Calculated properties

Mg2Sn2As3P (C2), interstitial Cu
functional: r²SCAN+rVV10
volume that one added Cu atom takes up: 14.3 Å³
change of the cell's net moment with one Cu atom added: 0.00 μB

MgCdO2 (R-3m), interstitial Cu
functional: DFT (r2SCAN)
volume that one added Cu atom takes up: 23.9 Å³
change of the cell's net moment with one Cu atom added: 0.00 μB